Computed values

* H at the Σ3 (112)[1-10] symmetric tilt grain boundary in fcc Ir, one solute atom per 0.72 nm²: RPBE (remark: the same calculation in r2SCAN missed its lab check) minimum segregation energy over all sites, relative to an interstitial site in bulk Ir (negative if bound) -0.62 eV